Computed values

Compound & System & Functional & Remark & Initial-state zinc 1s core-electron binding energy minus its mean value in the film without defects [eV] & Initial-state Zn 1s core-level shift (CLS) from the same atom's binding energy in the pristine structure [eV] \\
\hline
low-density amorphous InGaZnO$_4$ (5.53 g/cm³) & Zn atom (bonded to 5 O; 3.50 Å from the defect) at an O vacancy holding one H (charge +1; as H on metal; the missing O was bonded to 2 In, 1 Ga and 1 Zn; nearest metals Ga at 1.8 Å, In at 2.2 Å, In at 2.6 Å, Zn at 3.6 Å and Zn at 3.7 Å) & DFT (r2SCAN) & not checked against measurements; a learned potential made the glass; includes a lasting rearrangement of the glass; without the cell's charged background, about 0.2 eV higher per unit of positive charge; with the core hole its sign may differ & -0.84 & -0.30 \\